Crystal & Space group & Case & Functional & Remark & E$_{surf}$ [J/m2] \\
\hline
Mo$_{2}$V(001) surface & Cmcm & thickness t = 13.0 Å & GGA-PBEsol & - & 3.10 \\
Pb$_{3}$MgS$_{4}$(11$\bar{2}$0) surface & R$\bar{3}$m & thickness t = 8.1 Å & r²SCAN & - & 0.28 \\
CaRhSi & P4/nmm & (100) surface, 4.1 Å film & HSE & doubtful: it includes the strain energy of another functional's geometry & 1.25 \\
Ni$_{4}$Fe$_{3}$Mn$_{3}$(110) surface & P4/mmm & thickness t = 6.9 Å & GGA-PBEsol & - & 2.89 \\
CuSn2 & Fm-3m & (111) surface, 14.8 Å film & HSEsol & doubtful: it includes the strain energy of another functional's geometry & 0.61 \\
Pt$_{2}$Co(10$\bar{1}$0) surface & P$\bar{6}$2m & thickness t = 6.3 Å & HISS & doubtful: it includes the strain energy of another functional's geometry & 1.12 \\
NbTaC(11$\bar{2}$0) surface & P3m1 & thickness t = 4.7 Å & GGA-PBEsol & - & 3.49 \\
GaCuSTe(010) surface & Cc & thickness t = 4.0 Å & MACE-MPA-0 (machine-learned potential) & - & 0.24 \\
AuY$_{5}$Se$_{4}$(100) surface & I4/m & thickness t = 18.1 Å & SevenNet-l3i5 (machine-learned potential) & - & 0.60 \\
CuIrRu(100) surface & P4/nmm & thickness t = 10.7 Å & MACE-MPA-0 (machine-learned potential) & - & 2.49 \\
Pt$_{3}$RhV$_{2}$(110) surface & Pmm2 & thickness t = 8.7 Å & GGA-PBEsol & - & 2.37 \\
In$_{4}$AuRh(101) surface & P4/mmm & thickness t = 7.4 Å & GGA-PBEsol & - & 0.83 \\
Mg2ZnTe3 & Cc & (010) surface, 20.1 Å film & HSE & - & 0.30 \\
Al$_{2}$In$_{3}$P$_{2}$As$_{3}$(100) surface & Imm2 & thickness t = 4.1 Å & r²SCAN & - & 0.59 \\
Ir8Pt & I4/mmm & (100) surface, 16.3 Å film & SevenNet-l3i5 (machine-learned potential) & - & 2.52 \\
LaBa$_{3}$O$_{4}$(010) surface & C2/m & thickness t = 5.7 Å & r²SCAN+D3(BJ)-ATM & - & 1.01 \\
PtAu & P4/nmm & (110) surface, 7.9 Å film & r²SCAN & - & 1.56 \\
YNb2O6 & C2/m & (010) surface, 5.7 Å film & HISS & doubtful: it includes the strain energy of another functional's geometry & 1.04 \\
VAu & P21/m & (010) surface, 6.9 Å film & GGA-PBEsol & - & 1.71 \\
Bi$_{2}$Hg(10$\bar{1}$1) surface & P$\bar{3}$m1 & thickness t = 9.4 Å & LDA & doubtful: it includes the strain energy of another functional's geometry & 0.55 \\
LaBaTe$_{2}$(10$\bar{1}$0) surface & R$\bar{3}$m & thickness t = 8.0 Å & HSE & doubtful: it includes the strain energy of another functional's geometry & 0.74 \\
Sn$_{5}$GeSe$_{6}$(010) surface & C2/m & thickness t = 12.5 Å & HSE & doubtful: it includes the strain energy of another functional's geometry & 0.11 \\
Ga$_{2}$BN$_{3}$(100) surface & Imm2 & thickness t = 5.9 Å & r²SCAN+rVV10 & doubtful: it includes the strain energy of another functional's geometry & 1.80 \\
RhBaO$_{6}$I(11$\bar{2}$0) surface & P312 & thickness t = 5.2 Å & mBEEF & doubtful: it includes the strain energy of another functional's geometry & 0.71 \\
Zn$_{4}$AgLa$_{5}$(110) surface & P4/mmm & thickness t = 7.9 Å & r²SCAN & doubtful: the cells may differ in a second way, such as a distortion that only some of them made, so their differences needn't come from the stated change & 0.85 \\
GaIn$_{4}$As$_{3}$Sb$_{2}$(11$\bar{2}$0) surface & R3m & thickness t = 4.4 Å & MACE-MPA-0 (machine-learned potential) & - & 0.34 \\
In$_{3}$Pt$_{2}$Y$_{2}$(110) surface & C2/m & thickness t = 11.9 Å & HISS+SOC & doubtful: it includes the strain energy of another functional's geometry & 1.34 \\
HfZrMoZn & F-43m & (110) surface, 4.7 Å film & HSEsol+SOC & doubtful: it includes the strain energy of another functional's geometry & 2.09 \\
Bi$_{2}$PtNi(11$\bar{2}$0) surface & P$\bar{3}$m1 & thickness t = 8.5 Å & MACE-MPA-0 (machine-learned potential) & - & 0.64 \\
TiZrSi$_{2}$(100) surface & Pmn2$_{1}$ & thickness t = 5.6 Å & MACE-MPA-0 (machine-learned potential) & - & 1.88 \\
Pd$_{2}$TiSc(110) surface & P4/mmm & thickness t = 4.5 Å & GGA-PBEsol & - & 1.46 \\
Al$_{3}$Ru$_{4}$Mo(100) surface & I4/mmm & thickness t = 8.5 Å & r²SCAN & - & 2.63 \\